When a Si dangling bond (backed by two O and one Si) with As in place of the Si near the interface of SiO2 on Si(001) (model 2) (in the amorphous SiO2, 0.9 Å away from interface 1) is calculated with HISS (remark: one site in one model; shallow levels aren't counted), the stable charge q for E_V ≤ E_F ≤ E_C of Si is 0.00 e.